Calculated properties

VASP (PBE) predicts that the negatively charged NV center with a back carbon atom in cubic SiC strained by (+0.5%, +0.5%, 0%) has an axial zero-field splitting of 1975 MHz, a zero-field splitting parameter E of 399 MHz and an isotropic ¹³C HFCC at C1 of 43.0 MHz.